Calculated properties

## H_i defect in amorphous In-W oxide, cation ratio In:W = 14:1, E$_{F}$ at CBM, ½H$_{2}$ as reference state, 156-atom structure no. 1
DFT-r2SCAN results
remark: a learned potential made the glass; not checked against measurements; includes a lasting rearrangement of the glass
defect formation energy at the lowest-energy site (q = -1, OH beside two trapped electrons): 0.56 eV

## interstitial H in amorphous InGaZnO4 (cooled at 3 K/ps), 168-atom sample no. 2, Fermi level at the conduction band minimum, against ½H2
DD-PBE0 results
remark: a learned potential made the glass; not checked against measurements
ΔE$_{f}$ of the most stable configuration among the sites, q = +1: -0.57 eV
formation energy E$_{f}$ at the most favorable site for charge -1, with the -1 state restricted to the hydride: 0.50 eV
defect formation energy at the lowest-energy site (q = -1, OH beside two trapped electrons): 0.11 eV

## H_i defect in amorphous Ga-Zn oxide, cation ratio Ga:Zn = 1:1, averaged over samples, Fermi level at E$_{C}$, chemical potential from ½H$_{2}$
HISS results
remark: a learned potential made the glass; not checked against measurements
ΔE$_{f}$ of the most stable configuration among the sites, q = +1: -0.14 eV
formation energy E$_{f}$ at the most favorable site for charge -1, with the -1 state restricted to the hydride: -0.40 eV

## H_i defect in amorphous Ga-Zn oxide, cation ratio Ga:Zn = 1:5, E$_{F}$ at CBM, ½H$_{2}$ as reference state, 150-atom structure no. 2
DFT-HSE06 results
remark: a learned potential made the glass; not checked against measurements
ΔE$_{f}$ of the most stable configuration among the sites, q = +1: -0.89 eV
formation energy E$_{f}$ at the most favorable site for charge -1, with the -1 state restricted to the hydride: -0.19 eV
defect formation energy at the lowest-energy site (q = -1, OH beside two trapped electrons): -0.06 eV